| Compound | Space group | Case | Functional | Result |
|---|---|---|---|---|
| Sc5IrIn4 | No. 123 | biaxial ε_∥ = -0.5%, (001) plane | DFT (r2SCAN) | lattice constant a 3.196 Å; lattice constant c 20.78 Å; density 6.856 g/cm³; mean distance to the nearest neighbour 3.022 Å; shortest distance from In to its first shell of neighbours 3.115 Å; longest distance from In to its first shell of neighbours 3.203 Å |
| SrCuTeF | P4/nmm | - | evGW@r2SCAN | computed band gap 2.6 eV |
| AgHgPS2O2 | C2 | - | MACE-MPA-0 (machine-learned potential) | volume 21 Å³ per atom |
| NbMoAuAl5 | Pmm2 | - | r2SCAN+D3(BJ)+SOC | volume 15 Å³ per atom |
| Rb4MoS4 | No. 215 | - | HSE06@PBE | magnetic moment 0.2 μB per atom |
| TaV2Ni6Hg3 | Cmmm | - | hybrid DFT (HSE06) | bulk modulus 160 GPa |
| MgErIr4 | F-43m | - | MACE-MPA-0 (machine-learned potential) | volume 17 Å³ per atom |
| ZnAl2GeO6 | No. 146 | - | DFT (r2SCAN) | computed band gap 4.3 eV |